The (010) surface of Mg3PtPd (space group Cmcm) (15.9 Å film) was studied in r2SCAN, where its surface energy σ equals 0.64 J/m².

Neutral C_i in TiCuAl6 intermetallic (space group Cmmm, no. 65) (32-atom cell) was studied in BEEF-vdW, where its electronic DOS in a window of about ±0.4 eV centered on the Fermi energy equals 0.416 states/eV per atom.